Computed values

Crystal, Symmetry, Functional, Remark, Formation energy per atom [eV per atom]
TiAu2, "I4/mmm, tetragonal", HSE06, -, -0.5
Zr2SiGeO8, "I-4m2, tetragonal", LAK, doubtful: it includes the strain energy of another functional's geometry, -3.2